Calculated properties

formula  system  method  remark  defect segregation energy, E_seg, from the MoSi₂ bulk to the boundary (negative for attraction) [eV]
diffusion of the interstitial N along the coincidence interface of tetragonal MoSi2(110) with Ta-terminated WC-type TaN(0001)  periodic interface cell with 4:9 surface cells, 0.1° between the lattices, TaN strain 2.8% × 2.5%  DFT-r2SCAN  this method missed its lab check; an idealized interface  -4.46
diffusion of the interstitial H along the (112)[1-10] symmetric tilt grain boundary in C11b MoSi2  -  DFT-PBEsol  not checked against measurements  -0.92